Calculated properties

crystal  space group  case  theory  remark  result
diamond cubic Si  Fd-3m  interstitial C, net spin 1 μB at charge +1 and 0 μB at charge 0  HSE  such barriers missed their lab check, and real ones can be far lower  classical capture barrier from the configuration-coordinate curves (electron capture at charge +1) 1.25 eV; Marcus capture barrier (electron capture at charge +1) 1.19 eV; classical capture barrier from the configuration-coordinate curves (hole capture at charge 0) 0.14 eV; Marcus capture barrier (hole capture at charge 0) 0.11 eV
thermal ALD of CoSi2 on Co/Si-terminated CoSi2(110) from Co(tmeda)Cl2, then SiH3CH3  -  doses: 10 Pa for 2 s then 100 Pa for 10 s, with 5 s purges, tmeda: tetramethylethylenediamine  a mean-field microkinetic model on optB88-vdW//rev-vdW-DF2 (worse than guessing on published processes)  this model missed its lab check; growth from the precursor alone may be false; the model has no sink for the precursor's carbon, so any that stays limits growth; some by-products' volatility is assumed; self-limited growth, with solid C favoured; the amount may depend on the film's assumed reach  net Co growth per cycle (300 °C) 22 atoms/nm²; net Si growth per cycle (300 °C) 44 atoms/nm²; net Co growth per cycle (400 °C) 22 atoms/nm²; net Si growth per cycle (400 °C) 44 atoms/nm²